Simulation summary

Formula & Space group & Case & Functional & Remark & Result \\
\hline
KZn2(BO3)Br2 & R32 & holes & HSE06 with spin–orbit coupling & - & highest power factor over relaxation time (300 K) 3.8 ×10¹⁰ W/(m K² s); highest power factor over relaxation time (600 K) 8.2 ×10¹⁰ W/(m K² s); highest power factor over relaxation time (900 K) 10 ×10¹⁰ W/(m K² s) \\
tetragonal MgGeAs$_{2}$ (001) grown on cubic InP (100) & - & - & r2SCAN+rVV10 with HSE06 band edges & not checked against measurements & valence offset (film less substrate) 0.20 eV \\
BaZn3V2O8(OH)2 & R-3m & O vacancy, site 18h at 0.16 0.84 0.56 & DD-RSH-CAM & By its imaginary polar vibration the perfect crystal would distort at 0 K, and these numbers are for the undistorted form & transition level below conduction band (+2/+1) 2.85 eV \\
hexagonal BaAuGe & P6$_{3}$/mmc, no. 194 & - & r2SCAN meta-GGA & - & quadrupole coupling size (Au) 407 MHz; highest NQR line (Au) 203 MHz \\
cubic Bi$_{2}$Sn$_{2}$O$_{7}$ (110) grown on rhombohedral LaAlO$_{3}$ (11$\bar{2}$0) & - & - & r2SCAN+rVV10 with HSE06 band edges & this method missed its lab check & valence offset (film less substrate) -0.50 eV; conduction offset (film less substrate) -2.42 eV \\
CrZn2Al8 & C2/m & - & r2SCAN with spin–orbit coupling & - & magnetic anisotropy constant 0.032 MJ/m³; magnetic anisotropy energy 0.034 meV per magnetic atom \\
cubic Cs$_{2}$MgFe(CN)$_{6}$ (cesium magnesium hexacyanoferrate(II)) & Fm$\bar{3}$m, no. 225 & conduction electrons & HSE06 with spin–orbit coupling & - & Seebeck coefficient at 300 K (doping 1e+18 per cm³) -640 μV/K; Seebeck coefficient at 300 K (doping 1e+19 per cm³) -442 μV/K; Seebeck coefficient at 300 K (doping 1e+20 per cm³) -251 μV/K; Seebeck coefficient at 300 K (doping 1e+21 per cm³) -101 μV/K \\
tetragonal Mg$_{4}$AuIn$_{2}$ & I4/mmm, no. 139 & Au-197 Mossbauer data & r2SCAN meta-GGA & - & quadrupole splitting (Au) 1.54 mm/s; field gradient Vzz (Au) 14.5 ×10²¹ V/m²; field gradient's asymmetry (Au) 0.00 \\